Computed values

* BaAg₄Te₃ (P4/mmm): r2SCAN+rVV10 (remark: without LO-TO splitting) top optical phonon 140 cm-1
* Mg₂ZrTl (P4/mmm): r2SCAN meta-GGA volume 22 Å³/atom
* BeAl₂Te₄ (I-4): r2SCAN+rVV10 net moment 0.0 μB/atom
* Y₃P₂Se (Immm), pair: P Se: PET-MAD, in a cluster expansion on structures that the potential relaxed and DFT didn't share of antisites at 1000 K by a learned potential's cluster expansion 66.7 %, ordering energy by a learned potential's cluster expansion 5 meV per atom
* Pb₂HgO₂F₂ (C2/m): rev-vdW-DF2 net moment 0.0 μB/atom
* InTaF6 (R-3): r2SCAN+rVV10 net moment 0.0 μB/atom
* Hf₂P₃Se (P4mm): r2SCAN meta-GGA net moment 0.0 μB/atom
* Li₂Zr₂NbN₄ (R-3m): DFT (PBEsol) energy of formation -1.4 eV/atom
* K3AlAs2O6 (P-3m1): r2SCAN meta-GGA net moment 0.0 μB/atom
* HfSe2 (R-3m): a calculation of effective masses (r2SCAN on HSE06+D3's structure, without spin-orbit coupling) mean hole mass 0.47 mₑ, density-of-states mass of the electrons 1.15 mₑ, electron mass in the lightest direction 0.31 mₑ, electron mass in the heaviest direction 0.60 mₑ, electrons' distance to the next band at their edge 3.17 eV, density-of-states mass of the holes 1.29 mₑ
* Ca(ClO2)2 (C2/m): derived from perturbation theory for the dielectric response (r2SCAN) birefringence within the layers 0.222
* Li₂BaSiS₄ (I-42m): r2SCAN meta-GGA static permittivity 8
* VBO₄ (I-4): r2SCAN meta-GGA density 2.49 g/cm³, energy above competing phases 15 meV/atom, cohesive energy 6.19 eV/atom
* RbCo₂P₂ (I4/mmm): r2SCAN meta-GGA phonon-limited resistivity at 300 K along the best direction in r2SCAN 12.51 μΩ cm, ratio of the highest to the lowest resistivity by direction in r2SCAN 19.80, phonon-limited resistivity at 77 K by Ziman's formula in r2SCAN 1.88 μΩ cm, rise of the phonon-limited resistivity with temperature at 300 K in r2SCAN 0.40 % per K, Drude lifetime of the electrons at 300 K in r2SCAN 25.4 fs, plasma energy in r2SCAN 3.25 eV
* Cs₂PdClF₃ (Amm2): r2SCAN+rVV10 density 4.41 g/cm³, energy above competing phases -4 meV/atom, cohesive energy 3.66 eV/atom
* ScTiMo2C4 (Pnnm): r2SCAN meta-GGA energy of formation -0.5 eV/atom